Simulation summary

CO-precovered (3.0 nm⁻²), Si-terminated Mo3Si(110) with adsorbed CO2, supercell area of 1.35 nm² by rev-vdW-DF2 -> nearest surface Mo distance from adsorbate O 2.12 Å, nearest surface Si distance from adsorbate C 1.93 Å, nearest surface Mo distance from adsorbate C 2.48 Å, d(O–C) in the adsorbate 1.30 Å